{"formula": "AlSn2TaO6", "sg": "R3", "xc": "HSE06", "total magnetic moment per atom [μ_B/atom]": 0.00}
{"formula": "NbP5O15", "sg": "C2", "xc": "r²SCAN", "remark": "without LO-TO splitting", "highest Γ-point phonon frequency [cm^-1]": 1361}